Calculated properties

r²SCAN-L gives a neutral aluminum vacancy in AlGaHf4N2 (space group No. 187) (supercell size: 32 atoms) a D(E) averaged from about 0.4 eV below to about 0.4 eV above EF of 0.401 states/eV per atom.
r2SCAN gives a neutral platinum vacancy (site 1 of 4) in BiPt9Sn2 (space group No. 123) (supercell size: 24 atoms) a D(E) averaged from about 0.4 eV below to about 0.4 eV above EF of 0.454 states/eV per atom.
r2SCAN predicts that a neutral tungsten vacancy in Cr5W4 (space group No. 139) (supercell size: 27 atoms) has a D(E) averaged from about 0.4 eV below to about 0.4 eV above EF of 0.694 states/eV per atom.
r2SCAN gives Ti substituting for Mo (site 1 of 5) in TaWMo5 (space group I4mm) (1 in 25) a D(E) averaged from about 0.4 eV below to about 0.4 eV above EF of 0.479 states/eV per atom.
SG4 predicts that Br2Cl4CsNbRb (space group No. 119) has a D(E) averaged from about 0.4 eV below to about 0.4 eV above EF of 0.810 states/eV per atom and an E_mix (ref. Rb2NbCl4Br2 and Cs2NbCl4Br2, both I4/mmm) of 1.386 meV atom⁻¹.
r2SCAN predicts that a hafnium-for-yttrium substitution in MgRhY (space group No. 157) (1 out of 9) has a D(E) averaged from about 0.4 eV below to about 0.4 eV above EF of 0.553 states/eV per atom.
HSE06 predicts that an indium-for-gallium substitution in Ga2La2Ni3 (space group No. 11) (1 out of 8) has a D(E) averaged from about 0.4 eV below to about 0.4 eV above EF of 0.504 states/eV per atom.
PBEsol gives V substituting for Ti (8-fold site) in Ti5Ge3 (space group P63/mcm) (1 in 20) a D(E) averaged from about 0.4 eV below to about 0.4 eV above EF of 0.741 states/eV per atom.
PBEsol predicts that neutral yttrium on the rhodium site (site 2 of 3) in Bi8Rh3Y4 (space group No. 115) (supercell size: 30 atoms) has a D(E) averaged from about 0.4 eV below to about 0.4 eV above EF of 0.612 states/eV per atom.
MS-B86bl predicts that AsMg2PPt5 (space group No. 99) has a D(E) averaged from about 0.4 eV below to about 0.4 eV above EF of 0.297 states/eV per atom.
SG4 gives Cu substituting for Ir in VIr3 (space group Pm-3m) (1 in 24) a D(E) averaged from about 0.4 eV below to about 0.4 eV above EF of 0.717 states/eV per atom.
optB88-vdW predicts that L12 titanium trialuminide (space group No. 221) has a D(E) averaged from about 0.4 eV below to about 0.4 eV above EF of 0.536 states/eV per atom.
r2SCAN gives TaMo5W3 (space group Imm2) a D(E) averaged from about 0.4 eV below to about 0.4 eV above EF of 0.445 states/eV per atom and an E_mix (ref. TaW8 and TaMo8, both I4/mmm) of 1.585 meV atom⁻¹.
PBEsol predicts that Ag2Cu6Rh (space group No. 44) has a D(E) averaged from about 0.4 eV below to about 0.4 eV above EF of 0.472 states/eV per atom, a polycrystalline shear modulus in the Voigt-Reuss-Hill approximation of 50.61 GPa, an E_Hill of 137.7 GPa, a largest normal-mode wavenumber at the simulation cell's Brillouin-zone center of 232.4 cm-1, an E_mix (ref. RhCu8 and RhAg8, both I4/mmm) of 64.16 meV atom⁻¹ and a ν_VRH of 0.360.
r²SCAN+SOC predicts that a copper-for-gold substitution (8-fold site) in Au8Ba3Sn3 (space group No. 12) (x_Cu = 12.5%) has a D(E) averaged from about 0.4 eV below to about 0.4 eV above EF of 0.404 states/eV per atom.
PBEsol gives AgCuPt2Sc4 (space group No. 166) a D(E) averaged from about 0.4 eV below to about 0.4 eV above EF of 0.713 states/eV per atom.
GFN1-xTB (tight binding) predicts that S substituting for C (site 1 of 2) in Si6C (space group R3m) (1 in 8) has a D(E) averaged from about 0.4 eV below to about 0.4 eV above EF of 0.072 states/eV per atom.
r2SCAN gives a neutral indium vacancy (4-fold site) in Ga4In7Sr3 (space group No. 2) (supercell size: 28 atoms) a D(E) averaged from about 0.4 eV below to about 0.4 eV above EF of 0.353 states/eV per atom.
r²SCAN+SOC gives a neutral iridium vacancy (4-fold site) in GaIr2SnSr (space group No. 129) (supercell size: 30 atoms) a D(E) averaged from about 0.4 eV below to about 0.4 eV above EF of 0.491 states/eV per atom.
vdW-DF2 predicts that Ag8MgSn2 (space group No. 12) has a D(E) averaged from about 0.4 eV below to about 0.4 eV above EF of 0.279 states/eV per atom.
r²SCAN+rVV10 predicts that a zinc-for-copper substitution (4-fold site) in As4Ca2Cu3Mg (space group No. 115) (1 out of 12) has a D(E) averaged from about 0.4 eV below to about 0.4 eV above EF of 0.119 states/eV per atom.
HISS predicts that an aluminum-for-silicon substitution (site 5 of 5) in Ge2Si5Sn5 (space group No. 156) (1 out of 15) has a D(E) averaged from about 0.4 eV below to about 0.4 eV above EF of 0.078 states/eV per atom.
r²SCAN+SOC gives a silver-for-aluminum substitution in beta1-AlCu3 (1 out of 8) a D(E) averaged from about 0.4 eV below to about 0.4 eV above EF of 0.261 states/eV per atom.
GAM predicts that a carbon-for-nitrogen substitution (next to 6 Hf) in Hf4N6TiZr (space group No. 2) (1 out of 12) has a D(E) averaged from about 0.4 eV below to about 0.4 eV above EF of 0.342 states/eV per atom.